DFT results

low-cristobalite SiO$_{2}$ (101) facet terminated by single silanols at 4.9/nm², surface O atom (bonded to H and Si, and to Al of the adsorbate; donating an H bond to O; 0.1 Å below the adsorbate-free surface's top heavy atom) beside the adsorbed product of the step O-AlMe(OiPr)* + NH3 → O-Al(NH2)(OiPr)* + CH4 (earlier: AlMe2(OiPr) monomer binds at O-H and loses Me as CH4), surface coverage 0.61 nm⁻² by r2SCAN on r2SCAN+rVV10 geometries (remark: the product may have lower forms) -> Bader charge of O (ground state) -1.54 e, Bader charge of O (with the core hole, counting its charge) -0.94 e